Computed values

When CuInTe2 (space group I-42d) (-0.5% biaxial strain in the (110) plane) is calculated with HSE06 (remark: without LO-TO splitting), the maximum zone-center phonon frequency (no LO-TO splitting) is 173 1/cm.